Calculated properties

rev-vdW-DF2//r2SCAN+rVV10 predicts that MoO2Cl2 adsorbed on a full inhibitor layer of 3-hexyne (bound by hexyne → C6H9* + ½ H2; 3.4 per nm²), less one molecule per cell, on bare Co(0001) (1.47 nm² cell) (remark: not checked against measurements; the reference layer relaxed to a lower form) has an adsorption energy of the intact molecule, negative when bound of -2.31 eV.
HSE06-D3//r2SCAN+rVV10 predicts that pyridine adsorbed on Si(100)-(2×1), with one Cl on each dimer atom (coverage 0.85 per nm², intact) (remark: not checked against measurements) has an energy of adsorption, negative when adsorption is favorable of -0.33 eV.
CCSD(T)//ωB97X-D3(BJ) predicts that the electron-induced loss of a singly charged hydrogen cation from gas-phase SnH3 leaving neutral SnH2 and 2 free electrons (remark: not checked against measurements) has a reaction threshold energy from thermochemistry at 0 K of 15.61 eV.
ωB97M-V//ωB97X-D3(BJ) gives gaseous GeF4(NMe3) (name: tetrafluoro(trimethylamine)germanium) a weight of N-centered 2p orbitals in the vertical-ionization hole orbital of 48 %, a weight of H-centered 1s orbitals in the vertical-ionization hole orbital of 18 %, a weight of F-centered 2p orbitals in the vertical-ionization hole orbital of 17 %, a weight of C-centered 2p orbitals in the vertical-ionization hole orbital of 11 % and a root-mean-square (RMS) radius of the orbital from which the electron is removed in vertical ionization of 1.8 angstrom.